Simulation summary

r2SCAN+rVV10 gives the reaction O-Hf(NMe2)3* + O → O-Hf(NMe2)2(NMeCH2)* + OH (hydrogen abstraction by a radical; following O-H* + Hf(NMe2)4 → O-Hf(NMe2)3* + HNMe2; the grafted Hf is bonded to two O of the surface) on hydroxylated monoclinic-phase HfO2 (-111), OH site density 2.3 per nm² terminal plus 2.3 per nm² bridging (1.31 nm² cell) (remark: not checked against measurements) a reaction energy from separated reactants to separated products of -0.80 eV and a reaction energy for the lowest-energy site found, between separated reactants and separated products of -0.89 eV.
DFT (r2SCAN) predicts that an O atom (bonded to 1 In, 1 Ga and 2 Zn; to 1 In, 1 Ga and 1 Zn without the defect; 2.51 Å from the defect) at an O vacancy holding one H (charge -1; as H on metal; the missing O was bonded to 3 In and 1 Zn; nearest metals In at 2.1 Å, Zn at 2.3 Å, In at 2.5 Å, In at 2.8 Å and Ga at 3.0 Å) in amorphous InGaZnO4 (remark: not checked against measurements; a learned potential made the glass; it may ionize in a larger cell; metals trap two of the electrons, and in HSE06 such forms are almost never as stable as charge +1; includes a lasting rearrangement of the glass; without the cell's charged background, about 0.2 eV higher per unit of positive charge; with the core hole its sign may differ) has a ΔEB(O 1s, initial state) with respect to the pristine-film O average of 0.26 eV and an initial-state ΔBE(O 1s) vs. the same atom without the defect of 0.48 eV.
RPBE predicts that a single Ti adatom on C49 TiSi2(001) with mixed Si/Ti termination (ideal cut) (remark: the same calculation in r2SCAN missed its lab check on pure metals' adatoms; its lowest form is Ti on Si's site plus Si adatom; uses lower magnetic states in which it wasn't relaxed; this ideal face wouldn't be stable in equilibrium) has a migration energy Em for motion along [100] of 1.20 eV, a diffusion activation energy Q = E_f + Em along [100], stoichiometric crystal at 300 °C of 2.67 eV and a transition-state energy relative to the unreconstructed defect for migration along [100] of 0.68 eV.
rev-vdW-DF2//r2SCAN+rVV10 predicts that the reaction Ru(PhEt)(Et-chd) → Ru(PhEt)* + Et-chd* (Ru(PhEt)(Et-chd) = (1-ethyl-1,4-cyclohexadiene)(ethylbenzene)ruthenium) at a full inhibitor layer of butanal (bound by butanal → C4H7O* + ½ H2; 3.8 per nm²) on bare ruthenium(0001) (1.57 nm² cell) (remark: not checked against measurements; a surface atom is drawn up, over an unknown barrier; from a constrained structure, not a true saddle; its electronic state is in doubt; the inhibitors move aside, over an unknown barrier) has a ΔE‡ relative to the separated reactants of 4.83 eV, a barrier height measured from the adsorbed state of 5.61 eV and an increase in TS energy caused by the inhibitor, relative to the uninhibited surface, each at its best site of 6.49 eV.
LC-ωPBE-D3(BJ)/SMD//B3LYP-D4 with no outer waters predicts that the aqueous conversion of C5H8O2 (singlet, protonated at C) to C5H8O2 (singlet, closed by a hydrogen bond from an acidic OH to another of its oxygens, protonated at carbonyl O) (ligand, in any protonation state: acetylacetonate) (remark: not checked against measurements) has a standard free energy change ΔG° at 25 °C of 9.0 kJ mol⁻¹.
PW6B95-D3(BJ)//ωB97X-D3(BJ) predicts that the formation of Mo(SiCl3)Cl4 from MoCl5 and SiCl2 via gas-phase insertion (remark: the same calculation in ωB97M-V missed its lab check on transition metals' reaction enthalpies) has a ΔH_rxn at 298 K of -189.1 kJ mol⁻¹.
optB88-vdW//r2SCAN+rVV10 gives the reaction PH3 → PH2* + H* (opening one of the surface's Si-O bonds) on dried amorphous SiO2, with strained, exposed Si and 1.4 free OH per nm² (1.45 nm² cell) (remark: not checked against measurements; one patch of a glass that a learned potential made; the slab has a lower form) a reaction energy to the adsorbed products relative to the separated reactants (annealed surface) of -0.78 eV.
ωB97M-V/C-PCM//B3LYP-D4 gives the reaction of the OH⁻ anion with Al(OH)2(H2O)–NHAl(OH)2(H2O) (model compound for AlN) that cleaves the Al–N linkage in water (3 further explicit waters, etchant at 1 mol/L, hydrolysis) (remark: this method missed its lab check; includes the metal's uptake of water; the metal may hold too few waters; forms with a further bridge, which can be much lower, were left out) a Gibbs free energy of association of the separated reactants into the reactant complex at 25 °C of -66.7 kJ mol⁻¹, a G(TS) − ΣG(isolated reactants) for Al–N bond cleavage at 25 °C of -28.0 kJ mol⁻¹ and a ΔGPC relative to isolated reactants (T = 25 °C) of -99.2 kJ mol⁻¹.
DFT (r2SCAN) gives an O atom (bonded to 3 In and 1 Ga at 1.92 to 2.35 Å) in amorphous In-Ga-Zn oxide (In:Ga:Zn = 4:1:1) (defect-free, quenched sample 3) (remark: such values missed their lab check; a learned potential made the glass) a ¹⁷O quadrupole coupling C_Q (eQV_zz/h) of -2.75 MHz and a η (EFG) of 0.80.
DFT (r2SCAN) predicts that a S-on-Zn antisite in cubic zinc monosulfide (charge -1, C1 symmetry, local vibrational mode: the only one, mainly a stretch of S-S) (remark: may depend on the cell's size and k-points) has a normalised kinetic energy distribution (KED) weight in the mode for a neighbouring S atom 2.09 Å away from the defect's S of 0.51, a fraction of the mode's kinetic energy localized on the defect's S atom of 0.45 and a tilt of the defect S atom's oscillation direction away from ⟨111⟩ of 11 degrees.
DFT (r2SCAN) gives an O atom (bonded to 1 In and 3 Zn; 2.80 Å from the defect) at interstitial H (charge +1; as a hydroxyl; nearest metals Zn at 2.3 Å, Zn at 2.3 Å, Zn at 2.5 Å, Zn at 2.5 Å and In at 2.6 Å) in non-crystalline In-Zn oxide of metal composition In:Zn = 1:3 (remark: such values missed their lab check; a learned potential made the glass; the sign means little, as η is near 1) a ¹⁷O quadrupole coupling C_Q (eQV_zz/h) of -1.45 MHz and a η (EFG) of 0.92.
DFT (r2SCAN) predicts that a Zn atom (bonded to 5 O; 2.48 Å from the defect) at interstitial H (charge +1; as a hydroxyl; nearest metals Zn at 2.5 Å, Zn at 2.5 Å, In at 2.6 Å, Zn at 2.7 Å and In at 2.7 Å) in amorphous In-Ga-Zn-O (In:Ga:Zn = 1:1:4) (remark: not checked against measurements; a learned potential made the glass; includes a lasting rearrangement of the glass; without the cell's charged background, about 0.2 eV higher per unit of positive charge; with the core hole its sign may differ) has a ΔEB(Zn 1s, initial state) with respect to the pristine-film Zn average of -0.25 eV and an initial-state ΔBE(Zn 1s) vs. the same atom without the defect of 0.07 eV.
DFT (r2SCAN) gives wurtzite AlN alloyed with Mg and Zr at 8.33% and 8.33% of the cation sites, respectively ((0001) film at -1% biaxial strain, one quasi-random Al40Mg4Zr4N48 cell) (remark: the same calculation in r2SCAN+rVV10 missed its lab check) a thickness-extensional coupling factor squared, k_t² of 7.8 %.
optB88-vdW//r2SCAN+rVV10 gives the reaction Si-H* + BCl3 → Si-Cl* + BHCl2 on Si(110) covered by a monolayer of hydrogen (one atom bound to each uppermost Si) (1.25 nm² cell) (remark: r2SCAN+rVV10 missed its lab check on barriers) a barrier height measured from the adsorbed state of 0.96 eV and a ΔE‡ relative to the separated reactants of 0.57 eV.
transition-state theory on rev-vdW-DF2//r2SCAN+rVV10 predicts that the reaction PH3(g) → PH2* + H* (dissociative adsorption) at the two atoms of one dimer (bare Ge and bare Ge) on clean Si(001)-2×1, with its top layer of Ge (2.36 nm² cell) (remark: r2SCAN+rVV10 missed its lab check on barriers) has a log10 k_ads→TS (k in s⁻¹) at 800 °C of 8.5 and a log10 k_ads→TS (k in s⁻¹) at 1000 °C of 9.1.
r2SCAN+rVV10 predicts that Hf0.5Zr0.5O2:Al (6.25 cat%) in the monoclinic P21/c phase with compensating V_O on 1.56% of sites (stress-free, one quasi-random Hf15Zr15Al2O63 cell) has a volumetric mass density of 7.704 g cm⁻³ and an effective polar vibrational mode frequency of 349 cm^-1.
r2SCAN+rVV10 predicts that a free-standing (-111) film of 5 cation layers cut from monoclinic (P21/c) ZrO2 (1×2 cell, bare) (remark: not checked against measurements) has a surface stress along the 6.76 Å cell edge (tensile positive) of 3.61 N/m, an in-plane surface stress normal to the 6.76 Å lattice vector (positive = tensile) of 2.17 N/m and a magnitude of the surface shear stress along the 6.76 Å cell edge of 0.16 N/m.
r2SCAN ΔSCF on r2SCAN+rVV10 geometries predicts that a surface Y atom (bonded to 5 O; 0.8 Å below the surface's top heavy atom; one of 12 alike) of adsorbate-free Y2O3(111) in the bixbyite structure (remark: its lab check passed, but had no case like this; less sure for a transition metal in a compound) has a ΔEB(Y 3d5/2) relative to the substrate line of 0.03 eV, an initial-state contribution to the substrate-referenced yttrium 3d5/2 binding-energy shift of -0.08 eV and a final-state contribution to the Y 3d5/2 core-level shift relative to the substrate peak of 0.11 eV.
ωB97M-V//r2SCAN+rVV10 predicts that an inhibitor layer of pyrrole (bound by pyrrole → C4H4N* + H*, opening a bond of the surface) on amorphous Si3N4 with 4.3×10¹⁴ cm⁻² NH2 and 4.3×10¹⁴ cm⁻² NH (1.16 nm² cell) (remark: r2SCAN+rVV10 missed its lab check on layers' densities and losses; one more molecule would fit; one patch of a glass that a learned potential made; sensitive to the site; the slab has a lower form; this layer may not form) has a maximum coverage before sites run out or added molecules gain over 1.4 eV less than the first of 1.7 molecules per nm².
ωB97X-D3(BJ) gives the product complex of the gas-phase reaction CoCp(CO)2 + Si(NH2)4 → Co(NH2)(CO)2 + Si(NH2)3(cyclo[CHCHCHCHCH]) (singlet; second reactant: a molecular model of an amino group; surface modeled: silicon nitride) a Co–C distance (bond broken in the reaction) of 2.67 Å, a MBO(Co–C) for the bond broken during the reaction of 0.20, a Si–N distance (bond broken in the reaction) of 1.95 Å, a MBO(Si–N) for the bond broken during the reaction of 0.76, a Co–N distance (bond formed in the reaction) of 1.95 Å and a Mayer bond order of the Co–N bond formed in the reaction of 0.62.
r2SCAN+rVV10//rev-vdW-DF2 gives the reaction SiH2Cl2* → SiHCl2* + H* on Si-terminated ZrSi2(021) (axes c < a < b) (remark: not checked against measurements) a ΔE of reaction with adsorbates at infinite separation of -1.39 eV.
r2SCAN with spin–orbit coupling + Boltzmann transport with a constant mean free path gives LaMgCu2 [P63/mmc] (r2SCAN structure) (remark: the same calculation in r2SCAN missed its lab check; so anisotropic that a polycrystal's value can lie far from the mean) an apparent carrier density 1/(e·abs(⟨RH⟩)) at 295 K of 3.78 ×10²² cm⁻³ and a Hall mobility per nanometre of carrier mean free path (T = 295 K) of 1.26 cm2/V·s.
CCSD(T)//ωB97X-D3(BJ) predicts that the gas-phase electron-impact dissociative ionization Zr(NH2) + e⁻ → Zr⁺ + NH2 + 2e⁻ (remark: not checked against measurements; a ground state's spin is unsure; an atom's spin-orbit lowering may be too small) has an Eth (thermochemical, 0 K) of 10.66 eV.
ωB97X-D3(BJ) predicts that the formation of CH3N(CH3)SiH2SiHCl2 from SiH3N(CH3)2 and SiCl2 via gas-phase insertion has a reaction entropy ΔSr (298 K, 1 bar) of -172.3 J/(mol K) and a vibrational zero-point term in ΔrH of 7.3 kJ mol⁻¹.
r2SCAN+rVV10//rev-vdW-DF2 gives the reaction Al(CH3CH(CH2)CH3)2(EtCp)* → Al(CH3CH(CH2)CH3)(EtCp)* + CH3CH(CH2)CH3* on Al/Co-terminated CoAl(110) (remark: the same calculation in rev-vdW-DF2 missed its lab check; the program warned about an electronic state; the slab's lower magnetic state isn't used) an activation energy (Ea) relative to the adsorbed reactant state of 0.25 eV and an apparent activation barrier, referenced to the gas-phase reactant of -3.30 eV.
RPBE//rev-vdW-DF2 predicts that IrHCl2(a) → IrCl2(a) + H(a) on the Ir(111) facet has an activation energy (Ea) relative to the adsorbed reactant state of 0.36 eV.
DFT-LDA predicts that a perovskite SrTiO3 supercell of 8 formula units with 1 Ti replaced by Y and another 1 by Ta (lowest arrangement found, stress-free, space group P1, pseudocubic axes a ≤ b ≤ c, single domain at 0 K and fixed strain) (remark: the same calculation in r2SCAN+rVV10 missed its lab check; the cell is polar, so this may be a frozen ferroelectric's response; omits the quantum motion that keeps real SrTiO3 non-polar) has an avg. static dielectric constant κ of 68.3, a static dielectric constant ε0 in the a direction of 80.7, a static εr along b of 77.5 and a static dielectric tensor component εcc of 46.6.
CCSD(T)//ωB97X-D3(BJ) predicts that the gas-phase dissociative electron attachment e⁻ + Pd(allyl)F → Pd(allyl) + F⁻ (remark: not checked against measurements) has an Eth (thermochemical, 0 K) of 1.29 eV.
r2SCAN+rVV10 predicts that polar orthorhombic (Pca21) ZrO2 with Ca on 6.25% of the cation sites and compensating vacancies on 3.12% of the O sites (stress-free, one quasi-random Zr30Ca2O62 cell, uniform polarization reversal with oxygen crossing the cation planes, through Pbcm) (remark: not checked against measurements; the polar phase is strongly distorted) has a ΔEsw (switching barrier) of 153.1 meV per formula unit, an energy of the switched state relative to the initial state, with the dopant sites unchanged of 9.4 meV per formula unit and a c-axis spontaneous polarization, half the polarization change on switching of 77.1 μC/cm².
DFT (r2SCAN) gives the asymmetric 43.2° grain boundary (5 -8 4)/(-10 -2 1) (Σ35) in CsCl-type RuAl (remark: not checked against measurements) a specific grain boundary energy of 1.72 J/m2.
r2SCAN-D4//ωB97X-D3(BJ) gives the gas-phase dissociative electron attachment e⁻ + GaH(NMe2)2 → Ga(NMe2)2 + H⁻ (remark: not checked against measurements) an Eth (thermochemical, 0 K) of 2.66 eV.
r2SCAN+rVV10 predicts that polar orthorhombic (Pca21) ZrO2 with Cr on 12.5% of the cation sites and compensating vacancies on 3.12% of the O sites (stress-free, one quasi-random Zr28Cr4O62 cell, lowest unconstrained path found for polarization reversal in 32 formula units) (remark: not checked against measurements; the saddle is unconfirmed) has a ΔEsw (switching barrier) of 43.9 meV per formula unit.